Calculated properties

Task: estimate the HSE06 result for SrZrPd2 (110) [No. 123] (4.8 Å thick) (remark: doubtful: it includes the strain energy of another functional's geometry).
Answer: specific surface energy 0.8 J m-2

Q: What does EAM (force field) give for Fe3Pt2Ni (100) [No. 12] (12.8 Å thick)?
A: The specific surface energy is 2.6 J m-2.

Task: estimate the HSE06 result for the (100) surface of AuCu3In [Imma] (8.2 Å film) (remark: doubtful: it includes the strain energy of another functional's geometry).
Answer: specific surface energy 1.1 J m-2

Q: What does r2SCAN give for a Rb_Ba center (5-fold site) in Ba2YO3F [No. 129] (on 1 of 8 sublattice sites)?
A: The cell spin magnetic moment is 0.918 μB and the largest on-site spin moment is 0.180 μB.